Task: estimate the DFT (r2SCAN) result for the W_Al substitution at the CSL Σ9 (221)[1$\bar{1}$0] symmetric tilt boundary in NiAl (CsCl structure) (area per solute atom of 0.74 nm²) (remark: not checked against measurements).
Answer: segregation energy from a substitutional site in bulk NiAl (negative if bound) (most stable site) -0.78 eV